DFT results

Formula, Space group, Functional, Result
InPb2SbO6, R3, an optimally tuned hybrid with spin-orbit coupling, theoretical band gap 3.26 eV
Sn6Au8Rb3, C2/m, r2SCAN meta-GGA, volume 27.9 Å³ per atom